Calculated properties

a-InGaZnO (In:Ga:Zn = 3:1:1), O atom (bonded to 2 In and 1 Ga; 2.79 Å from the defect) at an O vacancy (charge 0; the missing O was bonded to 3 In and 1 Zn; nearest metals In at 1.8 Å, In at 2.1 Å, Zn at 2.4 Å, In at 2.4 Å and Ga at 2.9 Å)
functional: LAK on r2SCAN geometries
remark: such values missed their lab check; a learned potential made the glass
quadrupole coupling C_Q of ¹⁷O: 5.77 MHz

a-In-Ga-O (cation ratio In:Ga = 1:5), O atom (neighbours Ga at 1.90 Å (which has 4 O), Ga at 2.00 Å (3 O), Ga at 2.02 Å (3 O), In at 2.31 Å (6 O); 2.87 Å from the defect) at an O vacancy holding one H (charge -1; as H on metal; the missing O was bonded to 3 Ga; nearest metals Ga at 2.0 Å, Ga at 2.2 Å, Ga at 2.2 Å, Ga at 3.4 Å and In at 3.5 Å)
functional: LAK on r2SCAN geometries
remark: such values missed their lab check; a learned potential made the glass; it may ionize in a larger cell; metals trap two of the electrons, and in HSE06 such forms are almost never as stable as charge +1
quadrupole coupling C_Q of ¹⁷O: -2.63 MHz
field-gradient asymmetry η: 0.56

a-In-Zn-O (cation ratio In:Zn = 2:1), O atom (bonded to 3 In and 1 Zn; 3.47 Å from the defect) at interstitial H (charge -1; as a hydroxyl; nearest metals In at 2.4 Å, In at 2.5 Å, Zn at 2.6 Å, In at 2.7 Å and In at 2.8 Å)
functional: HSE06 on r2SCAN geometries
remark: such values missed their lab check; a learned potential made the glass; it may ionize in a larger cell; metals trap two of the electrons, and in HSE06 such forms are almost never as stable as charge +1; includes a lasting rearrangement of the glass
quadrupole coupling C_Q of ¹⁷O: 2.88 MHz

a-InGaZnO (In:Ga:Zn = 1:3:6), O atom (bonded to 1 Ga and 2 Zn at 1.83 to 1.97 Å) (the lower in coupling of 2 such), undefected host, quenched structure no. 8
functional: r2SCAN with semicore states
remark: such values missed their lab check; a learned potential made the glass
quadrupole coupling C_Q of ¹⁷O: 4.18 MHz

amorphous In-Zn oxide (In:Zn = 1:2), O atom (bonded to 5 Zn; 2.59 Å from the defect) at interstitial H (charge -1; as H on metal; nearest metals Zn at 1.6 Å, In at 1.8 Å, Zn at 2.4 Å, Zn at 2.9 Å and Zn at 3.1 Å)
functional: r2SCAN meta-GGA
remark: such values missed their lab check; a learned potential made the glass; usually not the lowest form at this charge
quadrupole coupling C_Q of ¹⁷O: 3.22 MHz
field-gradient asymmetry η: 0.20

a-InGaZnO (In:Ga:Zn = 1:4:1), O atom (bonded to 1 In and 2 Ga at 1.81 to 2.15 Å), undefected host, quenched structure no. 6
functional: r2SCAN with semicore states
remark: such values missed their lab check; a learned potential made the glass
quadrupole coupling C_Q of ¹⁷O: 5.17 MHz

a-InGaZnO (In:Ga:Zn = 2:3:1), O atom (bonded to 3 In; to 4 In without the defect; 1.86 Å from the defect) at an O vacancy (charge +2; the missing O was bonded to 4 In; nearest metals In at 2.0 Å, In at 2.3 Å, In at 2.3 Å, In at 2.4 Å and Ga at 3.8 Å)
functional: r2SCAN meta-GGA
remark: such values missed their lab check; a learned potential made the glass; includes a lasting rearrangement of the glass
quadrupole coupling C_Q of ¹⁷O: 6.31 MHz
field-gradient asymmetry η: 0.24

a-Ga-Zn-O (cation ratio Ga:Zn = 1:5), O atom (bonded to 1 Ga and 3 Zn at 1.87 to 2.28 Å), undefected host, quenched structure no. 6
functional: LAK on r2SCAN geometries
remark: such values missed their lab check; a learned potential made the glass
quadrupole coupling C_Q of ¹⁷O: 3.09 MHz

a-InGaZnO (In:Ga:Zn = 2:1:3), O atom (bonded to 1 In and 2 Zn at 1.88 to 2.04 Å), undefected host, quenched structure no. 5
functional: LAK on r2SCAN geometries
remark: such values missed their lab check; a learned potential made the glass
quadrupole coupling C_Q of ¹⁷O: 4.34 MHz

a-Ga-Zn-O (cation ratio Ga:Zn = 5:1), O atom (bonded to 3 Ga at 1.86 to 1.95 Å), undefected host, quenched structure no. 7
functional: r2SCAN with semicore states
remark: such values missed their lab check; a learned potential made the glass
quadrupole coupling C_Q of ¹⁷O: 6.34 MHz

a-Ga-Zn-O (cation ratio Ga:Zn = 1:1), O atom (neighbours Ga at 1.81 Å (which has 4 O), Ga at 1.81 Å (4 O), Zn at 2.07 Å (4 O); 3.29 Å from the defect) at an O vacancy (charge +2; the missing O was bonded to 2 Ga and 1 Zn; nearest metals Ga at 1.6 Å, Ga at 2.0 Å, Zn at 2.0 Å, Zn at 3.0 Å and Zn at 3.4 Å)
functional: r2SCAN meta-GGA
remark: such values missed their lab check; a learned potential made the glass; includes a lasting rearrangement of the glass
quadrupole coupling C_Q of ¹⁷O: -4.99 MHz
field-gradient asymmetry η: 0.83

a-In-Zn-O (cation ratio In:Zn = 5:1), O atom (bonded to 4 In; 2.87 Å from the defect) at an O vacancy (charge +2; the missing O was bonded to 3 In; nearest metals In at 2.3 Å, In at 2.5 Å, In at 2.8 Å, In at 3.2 Å and In at 3.2 Å)
functional: LAK on r2SCAN geometries
remark: such values missed their lab check; a learned potential made the glass
quadrupole coupling C_Q of ¹⁷O: 2.15 MHz

a-Ga-Zn-O (cation ratio Ga:Zn = 1:2), O atom (bonded to 1 Ga and 3 Zn at 1.91 to 2.05 Å), undefected host, quenched structure no. 7
functional: LAK on r2SCAN geometries
remark: such values missed their lab check; a learned potential made the glass
quadrupole coupling C_Q of ¹⁷O: -1.10 MHz

Ga2O3 (amorphous), O atom (bonded to 3 Ga; 3.44 Å from the defect) at an O vacancy (charge +2; the missing O was bonded to 3 Ga; nearest metals Ga at 1.9 Å, Ga at 2.4 Å, Ga at 2.7 Å, Ga at 3.0 Å and Ga at 3.2 Å)
functional: r2SCAN meta-GGA
remark: such values missed their lab check; a learned potential made the glass
quadrupole coupling C_Q of ¹⁷O: 6.03 MHz
field-gradient asymmetry η: 0.53

a-InGaZnO (In:Ga:Zn = 3:2:1), O atom (bonded to 1 In, 2 Ga and 1 Zn; 3.29 Å from the defect) at an O vacancy holding one H (charge +1; as H on metal; the missing O was bonded to 2 In, 1 Ga and 1 Zn; nearest metals In at 2.0 Å, In at 2.1 Å, Ga at 2.7 Å, Zn at 2.9 Å and Zn at 3.0 Å)
functional: LAK on r2SCAN geometries
remark: such values missed their lab check; a learned potential made the glass
quadrupole coupling C_Q of ¹⁷O: 1.75 MHz

a-InGaZnO (In:Ga:Zn = 1:1:2), O atom (bonded to 1 Ga and 2 Zn; 2.91 Å from the defect) at interstitial H (charge -1; as H on metal; nearest metals Zn at 1.7 Å, In at 2.0 Å, In at 2.8 Å, Zn at 3.1 Å and Ga at 3.4 Å)
functional: HSE06 on r2SCAN geometries
remark: such values missed their lab check; a learned potential made the glass; usually not the lowest form at this charge
quadrupole coupling C_Q of ¹⁷O: 4.61 MHz